Compound  Space group  System  Functional  Remark  net spin magnetisation per cell [μB]  Largest on-site spin moment [μB]
Ge₂SbScTe₅  P3m1  point defect Cl_Te (next to 6 Ge), 5% Cl doping  r2SCAN+rVV10  doubtful  0.327  0.013
InGaP2  P3m1  neutral Ga vacancy, 36-atom cell  DFT-LDA  doubtful  0.003  0.001
ordered MoSSe₀.₅Te₀.₅  P3m1  point defect Sb_Mo (site 4 of 4), 1 of 12 replaced  vdW-DF  doubtful  0.166  0.137
Al₂MgS₂Se₂  R-3m  point defect Au_Mg, at a (0001) biaxial strain of -2.4% (ordered structure's axes), site fraction 1/4  PBE+D3  doubtful: the moment doesn't fit the electron count, so bands are partly filled on this k-mesh  0.778  0.168